{"compound": "Ga4As3F3", "space_group": "Cm", "method": "LDA", "CBM effective mass [m_e]": 0.06}
{"compound": "C6H28N6S6Pb2", "space_group": "P-1", "method": "mBEEF", "remark": "doubtful", "CBM effective mass [m_e]": 4.27}
{"compound": "Au3AgPd4V4", "space_group": "C2", "system": "under biaxial strain of -0.5% in the (001) plane", "method": "PBEsol", "remark": "doubtful", "distance from V to its farthest first-shell neighbor [Å]": 2.796, "strain along the (001) plane normal [%]": 0.494}
{"compound": "Ti2TaMo5", "space_group": "P42/mmc", "method": "N12", "volume [Å³ per atom]": 15.6}
{"compound": "Pb2SeS", "space_group": "P4/mmm", "system": "under biaxial strain of +0.75% in the (001) plane", "method": "r2SCAN", "unit-cell parameter a [Å]": 4.333, "cell length c [Å]": 6.067, "D_calc [g/cm^3]": 7.658, "mean nearest-neighbour (NN) spacing [Å]": 3.034, "shortest center-to-vertex distance in the S coordination polyhedron [Å]": 3.034, "distance from S to its farthest first-shell neighbor [Å]": 3.064}
{"compound": "NiFr2F6", "space_group": "Fm-3m", "system": "under biaxial strain of +1.5% in the (001) plane", "method": "HSE06", "volume [Å³ per atom]": 21.9}
{"compound": "alpha-molybdenum diboride", "system": "under uniaxial strain of +0.5% in the [1-100] direction", "method": "HSE06", "density of states within about 0.2 eV of the Fermi energy [states/eV per atom]": 0.395, "⟨vF⟩ [10⁵ m/s]": 7.826, "strain energy Es [meV per atom]": 0.291, "applied uniaxial stress (σ > 0 for tension) [GPa]": 2.195}
{"compound": "Hf4N", "space_group": "Cmce", "system": "external pressure of 2.5 GPa", "method": "PBEsol", "density of states within about 0.2 eV of the Fermi energy [states/eV per atom]": 0.614}
{"compound": "NiPt2Fe8Mn", "space_group": "Pmm2", "method": "HSE12", "density of states within about 0.4 eV of the Fermi energy [states/eV per atom]": 0.238, "spin polarisation near the Fermi level [%]": -41.50, "largest local spin magnetic moment μ_spin [Bohr magnetons]": 3.726}
{"compound": "NiAg2CuO4", "space_group": "P2/m", "system": "-1% biaxial strain in the (001) plane", "method": "r2SCAN", "volume [Å³ per atom]": 11.3}
{"compound": "Zr3ZnC2", "space_group": "P6_3/mmc", "method": "PET-OMat-S (machine-learned potential)", "ΔEf [eV atom⁻¹]": -0.72}
{"compound": "PdPt5Ta4", "space_group": "P4/mmm", "system": "under uniaxial strain of +3% in the [100] direction", "method": "PBEsol", "remark": "doubtful", "strain energy Es [meV per atom]": 12.67}